We ran DFT (r2SCAN) on the neutral B_i defect in TiCuAl6 (P4/mmm) (calculated in a cell of 32 atoms) and found that its density of states N(E) averaged over approximately EF ± 0.4 eV is 0.460 states/eV per atom.
We ran DFT (r2SCAN) on the neutral V_Pd defect (site 5 of 5) in Sc3Pd12Sn (P4/mmm) (calculated in a cell of 32 atoms) and found that its density of states N(E) averaged over approximately EF ± 0.4 eV is 0.514 states/eV per atom.
When the neutral C_i defect in TaRhNi2 (Amm2) (calculated in a cell of 32 atoms) is calculated with DFT (r2SCAN), the density of states N(E) averaged over approximately EF ± 0.4 eV is 0.493 states/eV per atom.
We ran hybrid DFT (HSE06) on Mn2Fe2PtNi (Amm2) and found that its density of states N(E) averaged over approximately EF ± 0.4 eV is 0.326 states/eV per atom, its spin polarization P close to the Fermi level is -41.81 % and its highest spin magnetic moment among all atomic sites is 3.762 μ_B.
When Zr substituting for Hf in HfTi3Nb2N6 (P4/mmm) (1 in 4) is calculated with r2SCAN+SOC, the density of states N(E) averaged over approximately EF ± 0.4 eV is 0.411 states/eV per atom.
When Ni3Au2CuSn6 (P-31m) is calculated with BEEF-vdW, the density of states N(E) averaged over approximately EF ± 0.4 eV is 0.431 states/eV per atom.
When BaAg3In4 (P4/mmm) is calculated with hybrid DFT (HSE06), the density of states N(E) averaged over approximately EF ± 0.4 eV is 0.394 states/eV per atom.
When the neutral Nb_In defect in HfNbIn (I4mm) (calculated in a cell of 27 atoms) is calculated with r2SCAN+D3(BJ), the density of states N(E) averaged over approximately EF ± 0.4 eV is 0.817 states/eV per atom.